DFT results

## CdS4Se2Zn5 [P3m1], at 0.5 gigapascals
Stillinger-Weber (force field) results
cell volume per atom: 21.5 Å³ per atom